Computed values

Q: What does HSE06//r2SCAN+rVV10 give for fluorinated monoclinic ZrO₂(001), with 7.5 bridging F per nm², after adsorbing 3.7 HF per nm² (simulation cell with a 1.07 nm² cross-section parallel to the surface)?
A: The highest occupied level of the slab's upper half (relative to vacuum) is -9.27 eV and the lowest unoccupied level of the slab's upper half (relative to vacuum) is -3.53 eV.

Task: estimate the HSE06//r2SCAN+rVV10 result for OH/H₂O-terminated GaN(0001) (3:1, one ligand on every top Ga) after OH-to-F exchange at 5.7 sites/nm² (simulation cell with a 1.05 nm² cross-section parallel to the surface) (remark: the polar slab has an unscreened field; the starting surface has a lower form).
Answer: highest occupied level of the slab's upper half (relative to vacuum) -8.23 eV and lowest unoccupied level of the slab's upper half (relative to vacuum) -4.00 eV